crystal & space group & case & theory & remark & result \\
\hline
Er-Hg-Tl compound Er5HgTl3 & P63/mcm, hexagonal & (11-21) facet & r²SCAN & - & specific surface energy 1.2 J m-2 \\
ordered Mg0.25Hg0.25Cd0.5Se & I-42m, tetragonal & - & HSEsol & without LO-TO splitting & highest optical phonon frequency at Γ 286 1/cm \\